Computed values

| crystal | space group | system | functional | remark | result |
|---|---|---|---|---|---|
| Rh | #225 | free-standing (111) slab, 2.2 nm thick,, 10 atomic layers, 300 K, current along [10-1] | r2SCAN | not checked against measurements; magnetic here, unlike the bulk, perhaps spuriously; functionals differ widely on its moments | width-normalised ballistic conductance for a chemical potential shift of -0.2 eV 54.1 G₀/nm; width-normalised ballistic conductance for a chemical potential shift of -0.1 eV 53.6 G₀/nm; width-normalised ballistic conductance for a chemical potential shift of +0.1 eV 50.7 G₀/nm; width-normalised ballistic conductance for a chemical potential shift of +0.2 eV 50.1 G₀/nm |
| unsupported 5-cation-layer (111) slab cleaved from ferroelectric o-Hf$_{0.5}$Zr$_{0.5}$O$_2$ (Pca21) | - | polar axis c, Hf and Zr in alternate planes, with 3 H2O taken up on each face per 45 Å² cell | r2SCAN+rVV10 | the same calculation in HSE06 missed its lab check; sensitive to the arrangement of H; the k-mesh can miss a band edge | ionisation potential from the bulk valence band maximum at the positively polarised face 5.67 eV; depth of the bulk valence band maximum below the vacuum level of the negative polar face 7.47 eV |
| single Au atom on freestanding pristine monolayer 1H-MoS$_2$ | - | - | RPBE on r2SCAN+rVV10 geometries | the same calculation in r2SCAN+rVV10 missed its lab check | −ΔE$_{ads}$ at the most stable site, relative to the free atom 0.33 eV; energy at the penetration transition state, referenced to the free atom 6.56 eV |
| the reaction SiCl3OH* → SiCl3* + OH* on Si-terminated tetragonal MoSi2(112) | - | - | rev-vdW-DF2 | this method missed its lab check | intrinsic activation energy of the surface step, from the adsorbed reactant 0.79 eV; energy of the activated complex relative to the reactant in the gas phase 0.25 eV |
| ZnO in the P63mc structure containing 8.8×10²⁰ tin impurities per cubic centimeter on 2.08% of the zinc lattice positions | - | periodic array of neutral dopants, at the undoped r2SCAN lattice, no spin-orbit coupling | LAK on r2SCAN geometries | not checked against measurements; the conduction band edge is ill-defined | shift with doping of the lowest-lying state of the split conduction band minimum (CBM) -0.357 eV; spectral weight of the lowest sublevel of the split CBM 82 %; dopant-induced shift of the second-lowest CBM sublevel 1.096 eV; unfolding weight of the second CBM sublevel in order of increasing energy 17 % |
| a-In–Ga–Zn–O with cation ratio In:Ga:Zn = 3:1:1 | - | In atom (neighbours O at 2.12, 2.14, 2.15, 2.22 and 2.34 Å; H at 1.80 Å; nearest metal Zn at 3.10 Å; 1.8 Å from the defect) at interstitial H (charge -1; as H on metal; nearest metals In at 1.8 Å, In at 2.2 Å, Ga at 2.9 Å, In at 3.0 Å and Zn at 3.7 Å) | HSE06 ΔSCF on r2SCAN geometries | not checked against measurements; a learned potential made the glass; usually not the lowest form at this charge; includes a lasting rearrangement of the glass; without the cell's charged background, about 0.2 eV higher per unit of positive charge | In 3d core-level shift (CLS) from the mean In binding energy in the pristine film -0.49 eV |
| amorphous In-Zn oxide (In:Zn = 1:2) | - | In atom (neighbours O at 2.09, 2.13, 2.15, 2.20 and 2.22 Å; nearest metal Zn at 2.95 Å; 4.9 Å from the defect) at an O vacancy (charge +1; the missing O was bonded to 2 In and 2 Zn; nearest metals In at 2.0 Å, Zn at 2.1 Å, In at 2.2 Å, Zn at 2.9 Å and Zn at 3.5 Å) | LAK on r2SCAN geometries | a learned potential made the glass; it may ionize in a larger cell; this form is never the stable one in HSE06 | atomic s spin population ρ$_s$ in the PAW sphere 0.003 electrons; atomic p spin population (PAW sphere) 0.001 electrons; spin-up minus spin-down d occupation in the atom's PAW sphere 0.000 electrons |
| Al–Si co-doped polar o-phase Hf$_{0.5}$Zr$_{0.5}$O$_2$ (Pca2_1) with Al on 6.25% and Si on 3.12% of cation sites, compensated by vacancies on 1.56% of O sites | - | stress-free, one quasi-random Zr15Hf14Al2SiO63 cell | r2SCAN | the polar phase is strongly distorted | orientationally averaged static dielectric constant, clamped cell 28.5; ε$_{aa}$(0) at fixed strain, a being the long axis 19.9; b-axis static k value at fixed strain 28.8; ε$_{33}$^S (static, polar axis c) 36.8 |
| breaking of the In-O bond in a cluster model of In$_2$O$_3$, InF$_2$(H$_2$O)-OIn(OH)$_2$(H$_2$O), on reaction with HCl in the aqueous phase | - | 3 further explicit waters, etchant at 1 mol/L, its parts already together, a path on which the metal first binds the new group | ωB97M-V/SMD//B3LYP-D4 | this method missed its lab check; includes the metal's uptake of water; the metal may hold too few waters; forms with a further bridge, which can be much lower, were left out | E$_{elec}$(RC) rel. to isolated reactants -193.3 kJ mol⁻¹; electronic energy of the first transition state (In-Cl bond formation) relative to the separated reactants -154.5 kJ mol⁻¹; electronic energy of the intermediate (bond intact, new non-water ligand on the metal) relative to separated reactants -208.8 kJ mol⁻¹; relative electronic energy of TS2 (In-O scission, separated reactants as zero) -155.7 kJ mol⁻¹; product complex (PC) electronic energy relative to infinitely separated reactants -154.5 kJ mol⁻¹ |
| CHNH$_2$* → NH$_2$* + CH* on the Ni/Si-terminated NiSi(010) surface (b < a < c) | - | - | harmonic transition-state theory on rev-vdW-DF2 | this method missed its lab check on barriers | log10 of the rate constant of the forward reaction in s⁻¹ at 200 °C 4.3; log10 of the rate constant of the forward reaction in s⁻¹ at 300 °C 6.0; log10 of the rate constant of the forward reaction in s⁻¹ at 400 °C 7.1; 300 °C reverse rate constant per site at unit coverages, log10(k/s⁻¹) 0.4 |
| indium at the coincidence interface of copper (111) with silicon-terminated 3C-SiC(111) | - | one solute atom per 0.72 nm², matched at 13:9 surface cells, rotated by 13.9°, SiC strained by -1.4% and -1.4% | PBEsol | the same calculation in r2SCAN missed its lab check; an idealized interface, with no sites tried inside the SiC; the conductor would break within itself first; includes a transfer of charge that parted faces wouldn't have | Rice-Wang ΔW$_{sep}$ per solute, solute retained on the cleaved SiC surface (< 0 embrittling) -1.85 eV |
| initial complex of TaF$_5$ with SiH$_2$Cl$_2$ on the gas-phase ligand-exchange pathway to TaClF$_4$ + SiH$_2$ClF | - | singlet | PBE0-D3(BJ)//ωB97X-D3(BJ) | not checked against measurements | ΔH(298 K) relative to separated reactants -25.3 kJ mol⁻¹ |